Relaxed structures from a DFT study of SiH2CH3 adsorbed on Si-terminated TaSi2(10-12) precovered with 11.8 Si per nm²

They can include metastable forms and reference structures, such as a clean host or a free molecule. Learned potentials proposed many of the starting structures, and made any amorphous part.

A slab (CH5Si79Ta27), relaxed in rev-vdW-DF2 with the first 45 atoms held:
112
Lattice="14.3049 0 0 -4.6427 10.6756 0 0 0 27.5" pbc="T T F"
Si 10.787 1.638 6
Si 6.519 2.264 6.038
Si -0.298 5.197 6
Si 9.74 5.822 6.038
Si 2.923 8.755 6
Si -1.344 9.381 6.038
Si 13.721 0.529 6.488
Si 2.636 4.087 6.488
Si 5.857 7.646 6.488
Ta 8.317 0.564 6.88
Si 4.068 1.101 6.86
Ta 11.538 4.123 6.88
Si 7.289 4.66 6.86
Ta 0.454 7.681 6.88
Si 10.509 8.218 6.86
Ta 0.257 3.004 7.31
Ta 3.478 6.563 7.31
Ta 6.698 10.121 7.31
Ta 1.67 0.107 7.74
Ta 4.891 3.665 7.74
Ta 8.112 7.224 7.74
Si 9.069 3.049 7.759
Si -2.015 6.607 7.759
Si 1.205 10.166 7.759
Si 12.182 1.921 8.132
Si 1.098 5.48 8.132
Si 4.319 9.038 8.132
Si 6.761 2.045 8.581
Si 2.493 2.671 8.62
Si 9.981 5.604 8.581
Si 5.714 6.229 8.62
Si -1.103 9.162 8.581
Si 8.935 9.788 8.62
Si 9.695 0.936 9.069
Si -1.389 4.494 9.069
Si 1.831 8.053 9.069
Si 0.042 1.508 9.442
Si 3.263 5.067 9.442
Si 6.483 8.625 9.442
Ta 4.291 0.971 9.461
Ta 7.512 4.53 9.461
Ta 10.733 8.088 9.461
Ta 10.536 3.411 9.891
Ta -0.548 6.97 9.891
Ta 2.672 10.528 9.891
Si 5.048 3.462 10.303
Si 8.243 7.006 10.284
Ta 4.08 7.639 10.337
Si -2.829 10.556 10.284
Ta 11.938 0.519 10.357
Ta 0.862 4.083 10.358
Si 8.186 2.293 10.715
Si 11.391 5.866 10.668
Si 0.301 9.412 10.7
Si 5.971 6.022 11.133
Si 9.19 9.602 11.137
Si 2.75 2.476 11.152
Si 12.788 3.104 11.193
Si 4.903 10.145 11.178
Si 1.688 6.65 11.292
Si 5.673 1.349 11.642
Si 8.899 4.882 11.632
Si -2.151 8.416 11.659
Ta 3.544 4.948 12.034
Ta 0.314 1.397 12.053
Si 10.372 1.938 12.149
Si -0.74 5.495 12.124
Ta 6.769 8.495 12.104
Si 2.448 9.023 12.098
Ta 9.722 7.373 12.324
Ta 3.223 0.223 12.365
Ta 6.523 3.802 12.402
Ta 11.104 4.499 12.846
Ta 7.844 0.893 12.938
Si 4.262 7.39 12.943
Si 12.136 0.293 13.018
Si 1.191 3.873 12.988
Ta 0.055 8.043 12.954
Si 4.204 2.648 13.244
Si -3.679 9.723 13.239
Si 7.43 6.183 13.284
Si 12.869 2.652 13.644
Si 5.289 10.213 13.648
Si 0.869 10.451 13.605
Si 8.938 3.265 13.673
Si -2.445 6.877 13.699
Si 1.898 1.663 14.191
Si 5.201 5.265 14.155
Si 8.507 8.695 14.345
Si 2.477 5.7 14.502
Si 0.131 5.781 14.471
Si 2.4 8.079 14.454
Si 9.36 6.345 14.732
Si 6.023 7.673 14.711
Si 13.909 0.491 14.786
Si 6.893 2.978 14.832
Si -1.245 9.815 14.783
Si -1.753 4.368 15.182
Si 6.766 0.751 15.437
Si 3.818 9.799 15.501
Si 3.72 2.422 15.559
Si 10.137 4.267 15.583
Si -1.248 7.592 15.57
Si 3.908 4.694 16.065
Si 4.632 0.4 16.48
H 7.007 5.996 17.361
Si 4.631 5.72 18.05
H 4.239 7.162 17.97
H 6.778 4.459 18.233
C 6.494 5.521 18.212
H 6.852 5.995 19.139
H 3.913 5.093 19.202

A slab (CH5Si79Ta27), relaxed in rev-vdW-DF2 with the first 45 atoms held:
112
Lattice="14.3049 0 0 -4.6427 10.6756 0 0 0 27.5" pbc="T T F"
Si 10.787 1.638 6
Si 6.519 2.264 6.038
Si -0.298 5.197 6
Si 9.74 5.822 6.038
Si 2.923 8.755 6
Si -1.344 9.381 6.038
Si 13.721 0.529 6.488
Si 2.636 4.087 6.488
Si 5.857 7.646 6.488
Ta 8.317 0.564 6.88
Si 4.068 1.101 6.86
Ta 11.538 4.123 6.88
Si 7.289 4.66 6.86
Ta 0.454 7.681 6.88
Si 10.509 8.218 6.86
Ta 0.257 3.004 7.31
Ta 3.478 6.563 7.31
Ta 6.698 10.121 7.31
Ta 1.67 0.107 7.74
Ta 4.891 3.665 7.74
Ta 8.112 7.224 7.74
Si 9.069 3.049 7.759
Si -2.015 6.607 7.759
Si 1.205 10.166 7.759
Si 12.182 1.921 8.132
Si 1.098 5.48 8.132
Si 4.319 9.038 8.132
Si 6.761 2.045 8.581
Si 2.493 2.671 8.62
Si 9.981 5.604 8.581
Si 5.714 6.229 8.62
Si -1.103 9.162 8.581
Si 8.935 9.788 8.62
Si 9.695 0.936 9.069
Si -1.389 4.494 9.069
Si 1.831 8.053 9.069
Si 0.042 1.508 9.442
Si 3.263 5.067 9.442
Si 6.483 8.625 9.442
Ta 4.291 0.971 9.461
Ta 7.512 4.53 9.461
Ta 10.733 8.088 9.461
Ta 10.536 3.411 9.891
Ta -0.548 6.97 9.891
Ta 2.672 10.528 9.891
Si 5.048 3.462 10.303
Si 8.243 7.006 10.283
Ta 4.08 7.639 10.337
Si -2.829 10.556 10.285
Ta 11.938 0.519 10.357
Ta 0.862 4.083 10.358
Si 8.186 2.293 10.715
Si 11.391 5.866 10.668
Si 0.301 9.412 10.7
Si 5.971 6.022 11.132
Si 9.19 9.602 11.137
Si 2.751 2.476 11.152
Si 12.788 3.104 11.193
Si 4.903 10.145 11.178
Si 1.688 6.65 11.292
Si 5.673 1.349 11.642
Si 8.899 4.882 11.632
Si -2.15 8.415 11.659
Ta 3.544 4.948 12.034
Ta 0.314 1.398 12.053
Si 10.372 1.938 12.149
Si -0.74 5.495 12.124
Ta 6.769 8.496 12.104
Si 2.448 9.023 12.098
Ta 9.722 7.373 12.324
Ta 3.224 0.223 12.366
Ta 6.523 3.803 12.402
Ta 11.104 4.5 12.846
Ta 7.844 0.893 12.938
Si 4.262 7.39 12.943
Si 12.136 0.293 13.019
Si 1.191 3.873 12.988
Ta 0.055 8.043 12.954
Si 4.205 2.649 13.243
Si -3.678 9.723 13.239
Si 7.43 6.183 13.284
Si 12.869 2.652 13.644
Si 5.289 10.213 13.648
Si 0.869 10.451 13.606
Si 8.938 3.265 13.673
Si -2.446 6.877 13.7
Si 1.898 1.663 14.191
Si 5.201 5.265 14.154
Si 8.508 8.695 14.344
Si 2.477 5.701 14.5
Si 0.13 5.781 14.471
Si 2.4 8.08 14.454
Si 9.358 6.346 14.733
Si 6.024 7.674 14.711
Si 13.909 0.491 14.786
Si 6.893 2.979 14.832
Si -1.246 9.815 14.783
Si -1.754 4.368 15.183
Si 6.766 0.751 15.436
Si 3.818 9.8 15.501
Si 3.72 2.422 15.558
Si 10.137 4.267 15.583
Si -1.248 7.592 15.57
Si 3.908 4.694 16.064
Si 4.632 0.4 16.48
H 7 6.026 17.361
Si 4.627 5.724 18.049
H 4.223 7.163 17.973
H 6.784 4.478 18.215
C 6.491 5.538 18.207
H 6.846 6.005 19.138
H 3.915 5.089 19.2

A slab (CH5Si79Ta27), relaxed in rev-vdW-DF2 with the first 45 atoms held:
112
Lattice="14.3049 0 0 -4.6427 10.6756 0 0 0 27.5" pbc="T T F"
Si 10.787 1.638 6
Si 6.519 2.264 6.038
Si -0.298 5.197 6
Si 9.74 5.822 6.038
Si 2.923 8.755 6
Si -1.344 9.381 6.038
Si 13.721 0.529 6.488
Si 2.636 4.087 6.488
Si 5.857 7.646 6.488
Ta 8.317 0.564 6.88
Si 4.068 1.101 6.86
Ta 11.538 4.123 6.88
Si 7.289 4.66 6.86
Ta 0.454 7.681 6.88
Si 10.509 8.218 6.86
Ta 0.257 3.004 7.31
Ta 3.478 6.563 7.31
Ta 6.698 10.121 7.31
Ta 1.67 0.107 7.74
Ta 4.891 3.665 7.74
Ta 8.112 7.224 7.74
Si 9.069 3.049 7.759
Si -2.015 6.607 7.759
Si 1.205 10.166 7.759
Si 12.182 1.921 8.132
Si 1.098 5.48 8.132
Si 4.319 9.038 8.132
Si 6.761 2.045 8.581
Si 2.493 2.671 8.62
Si 9.981 5.604 8.581
Si 5.714 6.229 8.62
Si -1.103 9.162 8.581
Si 8.935 9.788 8.62
Si 9.695 0.936 9.069
Si -1.389 4.494 9.069
Si 1.831 8.053 9.069
Si 0.042 1.508 9.442
Si 3.263 5.067 9.442
Si 6.483 8.625 9.442
Ta 4.291 0.971 9.461
Ta 7.512 4.53 9.461
Ta 10.733 8.088 9.461
Ta 10.536 3.411 9.891
Ta -0.548 6.97 9.891
Ta 2.672 10.528 9.891
Si 5.049 3.462 10.304
Si 8.243 7.006 10.284
Ta 4.081 7.639 10.337
Si -2.83 10.556 10.284
Ta 11.938 0.519 10.357
Ta 0.862 4.083 10.358
Si 8.186 2.293 10.715
Si 11.391 5.865 10.668
Si 0.3 9.412 10.7
Si 5.971 6.022 11.133
Si 9.19 9.601 11.137
Si 2.751 2.477 11.153
Si 12.788 3.104 11.192
Si 4.903 10.144 11.176
Si 1.689 6.649 11.291
Si 5.673 1.35 11.642
Si 8.898 4.882 11.631
Si -2.15 8.415 11.659
Ta 3.546 4.948 12.036
Ta 0.314 1.397 12.052
Si 10.373 1.938 12.149
Si -0.74 5.495 12.123
Ta 6.77 8.495 12.104
Si 2.448 9.022 12.096
Ta 9.723 7.372 12.324
Ta 3.223 0.222 12.364
Ta 6.521 3.803 12.404
Ta 11.104 4.499 12.846
Ta 7.844 0.894 12.938
Si 4.267 7.393 12.943
Si 12.141 0.294 13.018
Si 1.189 3.872 12.987
Ta 0.056 8.042 12.954
Si 4.203 2.647 13.246
Si -3.678 9.721 13.239
Si 7.432 6.183 13.284
Si 12.87 2.654 13.644
Si 5.293 10.219 13.642
Si 0.867 10.452 13.605
Si 8.938 3.265 13.671
Si -2.446 6.876 13.701
Si 1.892 1.659 14.187
Si 5.207 5.271 14.16
Si 8.506 8.693 14.344
Si 2.4 8.076 14.449
Si 2.476 5.693 14.5
Si 0.13 5.78 14.47
Si 9.357 6.346 14.735
Si 6.03 7.669 14.722
Si 13.91 0.488 14.788
Si 6.898 2.988 14.837
Si -1.247 9.815 14.781
Si -1.755 4.369 15.183
Si 6.757 0.761 15.436
Si 3.81 9.815 15.48
Si 3.705 2.42 15.558
Si 10.136 4.267 15.582
Si -1.246 7.593 15.57
Si 3.911 4.69 16.063
Si 4.625 0.402 16.48
H 3.378 7.932 17.735
Si 4.355 5.683 18.149
H 5.785 6.121 18.156
H 2.142 6.817 18.373
C 3.194 7.126 18.462
H 4.181 4.616 19.183
H 3.353 7.534 19.471

A slab (CH5Si79Ta27), relaxed in rev-vdW-DF2 with the first 45 atoms held:
112
Lattice="14.3049 0 0 -4.6427 10.6756 0 0 0 27.5" pbc="T T F"
Si 10.787 1.638 6
Si 6.519 2.264 6.038
Si -0.298 5.197 6
Si 9.74 5.822 6.038
Si 2.923 8.755 6
Si -1.344 9.381 6.038
Si 13.721 0.529 6.488
Si 2.636 4.087 6.488
Si 5.857 7.646 6.488
Ta 8.317 0.564 6.88
Si 4.068 1.101 6.86
Ta 11.538 4.123 6.88
Si 7.289 4.66 6.86
Ta 0.454 7.681 6.88
Si 10.509 8.218 6.86
Ta 0.257 3.004 7.31
Ta 3.478 6.563 7.31
Ta 6.698 10.121 7.31
Ta 1.67 0.107 7.74
Ta 4.891 3.665 7.74
Ta 8.112 7.224 7.74
Si 9.069 3.049 7.759
Si -2.015 6.607 7.759
Si 1.205 10.166 7.759
Si 12.182 1.921 8.132
Si 1.098 5.48 8.132
Si 4.319 9.038 8.132
Si 6.761 2.045 8.581
Si 2.493 2.671 8.62
Si 9.981 5.604 8.581
Si 5.714 6.229 8.62
Si -1.103 9.162 8.581
Si 8.935 9.788 8.62
Si 9.695 0.936 9.069
Si -1.389 4.494 9.069
Si 1.831 8.053 9.069
Si 0.042 1.508 9.442
Si 3.263 5.067 9.442
Si 6.483 8.625 9.442
Ta 4.291 0.971 9.461
Ta 7.512 4.53 9.461
Ta 10.733 8.088 9.461
Ta 10.536 3.411 9.891
Ta -0.548 6.97 9.891
Ta 2.672 10.528 9.891
Si 5.048 3.463 10.303
Si 8.243 7.007 10.284
Ta 4.081 7.639 10.337
Si -2.83 10.556 10.284
Ta 11.938 0.519 10.357
Ta 0.862 4.083 10.358
Si 8.186 2.293 10.715
Si 11.391 5.865 10.668
Si 0.301 9.412 10.7
Si 5.971 6.023 11.133
Si 9.19 9.601 11.137
Si 2.751 2.476 11.154
Si 12.788 3.104 11.192
Si 4.903 10.144 11.176
Si 1.689 6.65 11.292
Si 5.673 1.35 11.641
Si 8.899 4.882 11.631
Si -2.15 8.415 11.659
Ta 3.545 4.949 12.037
Ta 0.314 1.397 12.052
Si 10.373 1.938 12.149
Si -0.74 5.495 12.124
Ta 6.77 8.495 12.105
Si 2.448 9.021 12.096
Ta 9.723 7.372 12.324
Ta 3.223 0.222 12.363
Ta 6.522 3.803 12.403
Ta 11.105 4.498 12.846
Ta 7.843 0.895 12.937
Si 4.267 7.393 12.945
Si 12.141 0.294 13.017
Si 1.19 3.872 12.988
Ta 0.056 8.042 12.954
Si 4.204 2.647 13.244
Si -3.678 9.722 13.239
Si 7.431 6.183 13.284
Si 12.871 2.654 13.644
Si 5.292 10.221 13.642
Si 0.869 10.451 13.604
Si 8.938 3.265 13.671
Si -2.446 6.875 13.7
Si 1.895 1.658 14.187
Si 5.206 5.268 14.16
Si 8.507 8.693 14.344
Si 2.478 5.699 14.505
Si 0.132 5.78 14.471
Si 2.401 8.08 14.451
Si 9.358 6.346 14.734
Si 6.031 7.667 14.723
Si 13.909 0.488 14.787
Si 6.897 2.992 14.838
Si -1.244 9.817 14.781
Si -1.754 4.37 15.182
Si 6.757 0.764 15.434
Si 3.81 9.82 15.478
Si 3.711 2.419 15.555
Si 10.136 4.267 15.583
Si -1.246 7.594 15.568
Si 3.911 4.688 16.065
Si 4.628 0.401 16.482
H 3.865 8.016 17.736
Si 4.424 5.628 18.16
H 5.906 5.824 18.214
H 2.426 7.122 18.293
C 3.51 7.246 18.438
H 4.043 4.611 19.188
H 3.684 7.61 19.461
